hexagonal potassium niobium sulfide KNbS2 (P63/mmc, hexagonal) by PBEsol+DMFT → largest lasting moment of a d shell in the paramagnet 0.000 μB, largest instantaneous moment of a d shell 1.658 μB
tetragonal Y3NiAg2 intermetallic (P4/mmm, tetragonal) by WC (remark: doubtful: it includes the strain energy of another functional's geometry) → formation energy -0.35 eV/atom
orthorhombic TiGeSi (Cmmm, orthorhombic) by HSE06 → formation energy -0.26 eV/atom
tetragonal thallium cadmium zinc fluoride Tl2CdZnF6 (P4/mmm, tetragonal), 8 GPa by PBEsol → lowest optical phonon at the zone centre (negative if imaginary) -66.66 cm⁻¹, mean electronic relative permittivity 3.549, long-wavelength refractive index (mean over directions) 1.884, birefringence (extraordinary less ordinary index) 0.005
tetragonal KNaLiVSe4 (I-4, tetragonal) by SevenNet-l3i5 (machine-learned potential) → formation energy -0.98 eV/atom
tetragonal K2RuO2Cl4 (I4/mmm, tetragonal) by r2SCAN → density 2.764 g/cm³, mean distance to the nearest neighbour 2.370 Å, lattice constant a 7.069 Å, lattice constant c 8.490 Å, mean distance from the K site to its 12 nearest neighbours 3.373 Å
orthorhombic hafnium tin oxide HfSnO4 (Pmn21, orthorhombic) by r2SCAN → formation energy -2.61 eV/atom
cubic magnesium mercury sulfide MgHg3S4 (P-43m, cubic) by r²SCAN+rVV10 → electron effective mass 0.10 m_e